Compound	System	Functional	Remark	Total EI cross section (10 eV) [Å²]	Total EI cross section (12 eV) [Å²]	Total EI cross section (15 eV) [Å²]	Total EI cross section (20 eV) [Å²]	Total EI cross section (30 eV) [Å²]	Total EI cross section (50 eV) [Å²]
gaseous ZrCpF3	name: (cyclopentadienyl)trifluorozirconium	binary-encounter-Bethe (BEB) theory on Hartree-Fock orbitals with an ωB97M-V threshold	not checked against measurements; Hartree-Fock's electronic state may differ from DFT's	0.0424	0.608	1.39	3.83	8.73	13.5
gaseous SiMe3(OPh)	name: trimethyl(phenoxy)silane	binary-encounter-Bethe (BEB) theory on Hartree-Fock orbitals with an ωB97M-V threshold	not checked against measurements	0.424	1.22	3.12	8.37	16.4	23.3
gaseous RhBr	name: rhodium monobromide	binary-encounter-Bethe (BEB) theory on Hartree-Fock orbitals with an ωB97M-V threshold	not checked against measurements; its ionization threshold is unsure; Hartree-Fock's electronic state may differ from DFT's	0.345	1.32	3.06	5.51	8.27	10.1
gaseous Ge(OMe)3	name: trimethoxogermanium	binary-encounter-Bethe (BEB) theory on Hartree-Fock orbitals with an ωB97M-V threshold	not checked against measurements	0.158	0.347	1.43	4.26	9.28	13.9
gaseous IrI	name: iridium monoiodide	binary-encounter-Bethe (BEB) theory on Hartree-Fock orbitals with an ωB97M-V threshold	not checked against measurements; Hartree-Fock's electronic state may differ from DFT's	0.436	1.61	3.70	6.52	9.66	11.6
gaseous Si(NMe2)(OH)	name: (dimethylamido)(hydroxo)silicon	binary-encounter-Bethe (BEB) theory on Hartree-Fock orbitals with an ωB97M-V threshold	not checked against measurements	0.279	0.972	2.03	4.55	8.45	11.7
gaseous ZnH(NH2)	name: amidohydridozinc	binary-encounter-Bethe (BEB) theory on Hartree-Fock orbitals with an ωB97M-V threshold	not checked against measurements	0.0989	0.405	1.16	2.39	4.12	5.62
gaseous AlMe2(OiPr)	name: isopropoxodimethylaluminium (DMAI)	binary-encounter-Bethe (BEB) theory on Hartree-Fock orbitals with an ωB97M-V threshold	not checked against measurements	0.0423	0.397	1.74	5.88	11.9	16.9